Computed values

Formula	Case	Method	Remark	Interatomic distance from Ge averaged over its first nearest neighbors (1NN) [angstrom]	Shortest Ge nearest-neighbor distance [angstrom]	Longest Ge nearest-neighbor bond length [angstrom]	Deviation of the germanium position from the ideal site [angstrom]	Mean nearest-neighbour distance at the substitution site in the pristine host [angstrom]
GaN (P63mc) with Ge on 1.39% of the Ga sites (6.1×10²⁰ cm⁻³)	periodic array of neutral dopants, at the undoped r2SCAN lattice, site symmetry 3m	r2SCAN	not checked against measurements	1.887	1.885	1.891	0.00	1.948